Computed values

With DD-PBE0 on HSE06 geometries, we obtain for Li on Zn's site in InGaZnO4 (P2/m) (Ga and Zn ordered in rows, charge 0, spin 1/2, about C1 symmetry, nucleus: Zn with 4 O at 1.97 to 2.03 Å, 2.03 Å from the atom with the most spin) a quadrupole coupling eQVzz/h of ⁶⁷Zn of 13.5 MHz and a net spin on the atom (in its Voronoi cell) of -0.001 electrons.
Calculations on a Sn–vacancy defect pair (Sn_Zn–v_Zn) in ZnO (charge +2, spin 1, about Cs symmetry, nucleus: Zn with 4 O at 1.94 to 2.00 Å, 2.0 Å from the atom with the most spin, mean of 2 alike) with PBEsol on HSE06 geometries yield a quadrupole coupling eQVzz/h of ⁶⁷Zn of 11.0 MHz and a net spin on the atom (in its Voronoi cell) of 0.018 electrons.